First-principles data

With r²SCAN ΔSCF on r²SCAN+rVV10 geometries, we obtain for a surface Ir atom (bonded to 9 Ir, and to Zr of the adsorbate; level with the adsorbate-free surface's top heavy atom; one of 2 alike) beside intact adsorbed Zr(NEtMe)4 on bare Ir(111) (coverage 0.63 per nm²) (remark: its lab check passed, but had no case like this) a binding energy of the Ir 4f7/2 photoemission line (zero at the Fermi level, calibrated using one measured line) of 60.27 eV, a XPS chemical shift of Ir 4f7/2 from the substrate component of -0.54 eV, an Ir 4f7/2 XPS shift due to initial-state effects, measured from the substrate's own peak of -0.64 eV and a final-state (screening) contribution to the Ir 4f7/2 binding energy shift from the substrate line of 0.10 eV.